DFT results

Q: What does DFT (PBEsol) give for Ni4Cu3In7 (space group P3m1) (remark: doubtful)?
A: The formation energy per atom is 0.3 eV per atom.

Q: What does SCAN give for MoZrS4 (space group Cmmm) (remark: doubtful: it includes the strain energy of another functional's geometry)?
A: The formation energy per atom is -1.0 eV per atom.